{"compound": "atomic H adsorbed on Si-terminated IrSi(011) (axes b < a < c) precovered with 15.3 Si per nm²", "system": "1.57 nm² surface supercell", "method": "optB88-vdW//rev-vdW-DF2", "remark": "the same calculation in rev-vdW-DF2 missed its lab check on clean surfaces; the surface itself rearranges; the layer is metastable", "formation energy referenced to gas-phase H2 [eV]": -0.93, "weakening of adsorption relative to the clean surface (positive if weaker) [eV]": -0.64}
{"compound": "H_i in the interfacial region of Al2O3 on Ge(001)", "system": "0.9 Å into the amorphous Al2O3 from interface 1, the upper (001) face of Ge against Al2O3, bonded to 1 O at charge +1, bonded to 1 O at charge -1, Fermi level at the VBM of Ge, against H2 molecules", "method": "HISS", "remark": "one site in one model; includes a wider rearrangement of the stack; the H stays a proton, with its electrons on the stack's own atoms; not checked against measurements", "formation energy of the defect with charge q = 0 [eV]": -0.37, "formation energy of the defect with charge q = -1 [eV]": -0.24}
{"compound": "CH2CHCHC adsorbed on Al/Cu-terminated η2-CuAl(001) (axes b < c < a)", "method": "RPBE//rev-vdW-DF2", "remark": "the same calculation in rev-vdW-DF2 missed its lab check", "E_f (vs. CH4(g), H2(g)) [eV]": 5.63}
{"compound": "adsorbed hydrogen atom on a molybdenum (110) surface already bearing 1.7 acetylacetonate groups per square nanometer", "system": "1.75 nm² cell, acac: acetylacetonate", "method": "rev-vdW-DF2", "remark": "this method missed its lab check on clean surfaces; the search may have missed a lower arrangement of the layer", "formation energy referenced to gas-phase H2 [eV]": -0.78}
{"compound": "near-interface V_Si in the HfO2/SiO2/Si(001) gate stack", "system": "interface 1 (upper (001) face of Si, against SiO2), 4.4 Å into the Si, site coordinated by 4 Si, EF at VBM of Si, Si reference", "method": "HISS", "remark": "one site in one model; the defect moves or rebonds away from this site; not converged with the cell's size; not checked against measurements", "formation energy of the defect with charge q = +2 [eV]": 4.00}
{"compound": "Al(N(CH3)2)F adsorbed on Al-terminated NiAl(100)", "method": "r2SCAN+rVV10//rev-vdW-DF2", "remark": "the same calculation in rev-vdW-DF2 missed its lab check", "formation energy w.r.t. Al(s) + CH4(g) + NH3(g) + HF(g) + H2(g) [eV]": -1.78}
{"compound": "a Ga vacancy near the interface of SiO2 on the polar faces of GaN", "system": "6.0 Å into the GaN from interface 1, the Ga face, (0001), of GaN against SiO2, at a site bonded to 4 N, Fermi level at the VBM of GaN, against α-Ga", "method": "r2SCAN meta-GGA", "remark": "one site in one model; not converged with the cell's size; an unsure charge correction; not checked against measurements", "formation energy of the defect with charge q = -2 [eV]": 9.67, "formation energy of the defect with charge q = -3 [eV]": 11.36}
{"compound": "SiHI2 adsorbed on Si-terminated Mo3Si(110) precovered with 4.4 Cl per nm²", "system": "1.35 nm² surface supercell", "method": "rev-vdW-DF2", "remark": "this method missed its lab check on clean surfaces; the layer rearranges into a higher form than its reference, and a lower one may exist", "formation energy taking HI(g), SiH4(g) and H2(g) as reference states [eV]": -3.37}